Calculated properties

r2SCAN+rVV10 gives Al2SiTe6 in C2/c, #15 an electron eff. mass (7° off the (100) normal) of 0.55 m0, a conduction-band effective mass along b of 2.3 m0 and an electron effective mass at 7° from the c axis of 4.2 m0.
r2SCAN+rVV10 gives K2TeCl6 in P21/c, #14 a conduction-band effective mass along b of 0.76 m0, an electron effective mass at 24° from [101] of 0.93 m0 and an electron effective mass at 11° from [10−1] of 1.6 m0.